Computed values

SCAN+rVV10 gives orthorhombic Be4Te3Se (Amm2) (+1% isotropic strain within the (010) plane) a V/N of 22.2 Å3/atom.

MACE-MPA-0 (machine-learned potential) predicts that tetragonal TiZrSb (I4mm) has a V/N of 20.1 Å3/atom.